At the SevenNet-0 (machine-learned potential) level, AgAu₂InSn₂ (P-4m2) shows a bulk modulus of 58 GPa.

At the HSE06 hybrid DFT level, Nb₂NiAl₃ (R-3m) shows an average volume per atom of 14.7 Å^3/atom.